HISS gives an O vacancy with added H and Cl near the interface of nitrided SiO2 on the polar faces of 4H-SiC (0.9 Å into the amorphous SiO2 from interface 1, the Si face, (0001), of 4H-SiC against nitrided SiO2) (remark: one site in one model; not checked against measurements) an E_bind (free H and Cl atom reference, >0 = bound), q = 0 in both initial and final states of 6.15 eV, a binding energy (positive if bound) relative to a free H atom and a free Cl atom (Fermi level at the VBM of 4H-SiC) of 5.00 eV, a binding energy (positive if bound) relative to a free H atom and a free Cl atom (Fermi level at mid-gap of 4H-SiC) of 6.15 eV and a binding energy (positive if bound) relative to a free H atom and a free Cl atom (Fermi level at the CBM of 4H-SiC) of 6.15 eV.